At the LAK on r2SCAN geometries level, an O atom (bonded to 1 In, 1 Ga and 2 Zn; 2.82 Å from the defect) at interstitial H (charge +1; as a hydroxyl; nearest metals Zn at 2.3 Å, Zn at 2.5 Å, In at 2.7 Å, Ga at 2.9 Å and Ga at 3.0 Å) in amorphous In-Ga-Zn oxide (In:Ga:Zn = 2:2:1) (remark: such values missed their lab check; a learned potential made the glass; includes a lasting rearrangement of the glass) shows a NQCC C_Q for ¹⁷O of 2.51 MHz.

At the HISS level, interstitial O in amorphous InGaZnO4 (cooled at 3 K/ps) (at a site where it rests at charge 0 as a peroxide ion, with O bonded to Ga at 1.93 Å, Ga at 1.94 Å, and O bonded to In at 2.25 Å, Zn at 2.38 Å, Fermi level at the conduction band minimum, against ½O2) (remark: a learned potential made the glass; not checked against measurements, and a related check on crystals missed; one site in one model) shows a defect formation energy E^f[X^q] for q = 0 of 1.02 eV and a defect formation energy E^f[X^q] for q = -2 of -1.47 eV.

At the PBE0-D3(BJ)/SMD//B3LYP-D4 level, aqueous-phase scission of the tin–oxygen bond in Sn(OH)3-OSn(OH)3 (a molecular model for SnO2) by the OH⁻ ion (6 more waters included explicitly, 1 mol dm⁻³ etchant, proceeds by hydrolysis) (remark: this method missed its lab check; includes the metal's uptake of water; the metal may hold too few waters; forms with a further bridge, which can be much lower, were left out) shows a ΔG of the reactant complex vs. separated reactants (25 °C) of -137.9 kJ/mol and a G_rel of the product complex (25 °C, reference: infinitely separated reactants) of -110.8 kJ/mol.

At the harmonic transition-state theory on RPBE//rev-vdW-DF2 level, the decomposition of surface-bound O3 to surface-bound O2 and O on Rh(111) with 6.0 coadsorbed Cl atoms per nm² (surface cell area 1.01 nm²) (remark: the saddle has no imaginary mode on a rigid slab; the saddle is mainly another motion than the bond's breaking) shows a log10 of the reverse rate constant in s⁻¹ at 300 °C, per site at unit coverages of -5.1 and a base-10 logarithm of the reaction probability per incident gas molecule at 300 °C, if not blocked by the layer of 0.0.

At the r2SCAN+rVV10 level, polar o-HfO2 with 3.12% of the cations replaced by Sr and 1.56% of the O sites left vacant as compensation (epitaxial constraint: polar phase (111), biaxial strain +1%, orientation of lowest energy for this phase, 1 SQS, Hf31SrO63) shows a V per cation of 33.75 Å3 and a half the trace of the in-plane stress tensor (tensile positive) of 3.6 GPa.

According to r²SCAN, a substrate-free layer, 4 nm thick, parallel to the (111) plane of Ir (iridium) (Fm-3m, cubic) (18 monolayers) (remark: this method missed its lab check on elements' work functions) has a work function Φ of 5.55 eV.

According to LAK + Boltzmann transport with a constant relaxation time, MgPPd5 (P4/mmm, tetragonal) (r2SCAN-relaxed structure) (remark: the same calculation in r2SCAN missed its lab check on Hall coefficients for a constant mean free path; the mean Hall coefficient's sign depends on the scattering that is assumed) has a weak-field ordinary Hall coefficient at 295 K with the magnetic field along the a axis of 1.13 ×10⁻¹⁰ m³/C, an ordinary Hall coefficient R_0 in the low-field limit (T = 295 K, H ∥ c, negative for electrons) of -1.84 ×10⁻¹⁰ m³/C and an orientationally averaged weak-field ordinary Hall coefficient at 295 K of 0.138 ×10⁻¹⁰ m³/C.

According to RPBE + Boltzmann transport, CuMg2 (Fddd, orthorhombic) (a < b < c) (remark: the same calculation in r2SCAN missed its lab check) has an a-axis phonon-limited resistivity at 373 K of 6.92 μΩ cm, an electrical resistivity due to phonon scattering at 373 K, current along b of 8.24 μΩ cm, a ρ_ph along the c axis at 373 K of 9.48 μΩ cm and a ρ_ph,avg at 373 K (average over directions) of 8.08 μΩ cm.

According to PBEsol + Landauer transport, the Σ17 (410)[001] symmetric tilt grain boundary in bcc Nb (remark: the same calculation in r2SCAN missed its lab check; may depend on the cell's size) has a RA product of 0.517 fΩ m², an average probability of electron reflection of 50.1 % and a Landauer conductance per unit cross-sectional area of 0.9709 ×10¹⁵ S/m².

According to ωB97M-V//ωB97X-D3(BJ), the gas-phase dissociation MoCp(NH2)2⁻ → Mo(NH2)2 + Cp⁻ (remark: not checked against measurements; a ground state's spin is unsure) has a fragmentation energy at 0 K of 2.14 eV.

At the LAK on r2SCAN geometries level, a Ga atom (neighbours O at 1.83, 1.83, 1.90 and 1.90 Å; nearest metal Zn at 3.07 Å; 7.18 Å from the defect) at an O vacancy holding one H (charge 0; as H on metal; the missing O was bonded to 1 Ga and 3 Zn; nearest metals Zn at 2.0 Å, Zn at 2.0 Å, Ga at 2.0 Å, Zn at 2.1 Å and Zn at 3.6 Å) in a-GaZnO (Ga:Zn = 1:1) (remark: not checked against measurements; a learned potential made the glass; the isotropic part lacks core polarization; this form is never the stable one in HSE06) shows a Fermi contact term of the ⁶⁹Ga nucleus of 88.0 MHz, a smallest-magnitude principal component of the ⁶⁹Ga HFC tensor of 83.0 MHz, an intermediate-magnitude ⁶⁹Ga A-tensor principal component of 84.0 MHz and a gallium-69 principal hyperfine parameter A of largest magnitude of 96.0 MHz.

According to PBE0-D3(BJ)//ωB97X-D3(BJ), dissociative electron ionisation of isolated CoH2Cl to CoH2⁺ + Cl + 2e⁻ (cation rearranged) (remark: not checked against measurements; a ground state's spin is unsure; a species has a lower, rearranged form) has a reaction threshold energy from thermochemistry at 0 K of 9.55 eV.

According to rev-vdW-DF2//r2SCAN+rVV10, the reaction SiMe3(NEt2) → C7H18NSi* + H* (by C-H scission; SiMe3(NEt2) = (diethylamino)trimethylsilane) on clean W(110) (1.13 nm² supercell) (remark: r2SCAN+rVV10 missed its lab check on barriers) has an E_a from the adsorbed state of 0.42 eV and a ΔE_TS (vs. separated reactants) of -0.49 eV.

According to r²SCAN, Rh on W's site in amorphous WSi2 (mean over sites) (remark: not checked against measurements; a learned potential made the glass) has an E_sub with μ_Rh and μ_W set to the bulk elements of -0.94 eV.

At the B2GP-PLYP-D3(BJ)//ωB97X-D3(BJ) level, the gas-phase dissociation AlH2(SiMe3) → AlH2 + SiMe3 (remark: not checked against measurements) shows a bond cleavage energy at 0 K of 2.88 eV.

At the r2SCAN+rVV10 on rescaled rev-vdW-DF2 geometries level, Ru substituting for one Co atom at a depth of 3.8 Å in Co/Si-terminated CoSi2(110) (remark: the same calculation in rev-vdW-DF2 missed its lab check on pure metals) shows a Ru-for-Co substitutional energy E_subst (reference states: pure solid Ru, pure ferromagnetic solid Co) of 0.71 eV.